{"formula": "ZrO2 (polar orthorhombic, No. 29) doped with Gd and Nb on 12.5% and 12.5% of the cation sites respectively", "case": "zero stress, single Zr24Gd4Nb4O64 SQS, homogeneous polarization switching via Pbcm, O ions crossing the cation planes", "xc": "DFT-LDA", "remark": "the same calculation in r2SCAN+rVV10 missed its lab check; real films switch at far lower fields", "intrinsic switching field from the maximum slope of the energy path, forward [MV/cm]": 13.6, "intrinsic coercive field from max. dE/dP along the path, backward switching [MV/cm]": 14.5}
{"formula": "Mg-doped polar orthorhombic Hf0.5Zr0.5O2 (Pca2₁) with Mg on 3.12% of cation sites and charge-compensating vacancies on 1.56% of O sites", "case": "0% biaxially strained (001) film, disorder represented by a single Zr16Hf15MgO63 SQS, concerted polarization flip along the tetragonal pathway", "xc": "DFT-LDA", "remark": "the same calculation in r2SCAN+rVV10 missed its lab check; real films switch at far lower fields", "intrinsic switching field from the maximum slope of the energy path, forward [MV/cm]": 10.8, "intrinsic coercive field from max. dE/dP along the path, backward switching [MV/cm]": 9.8}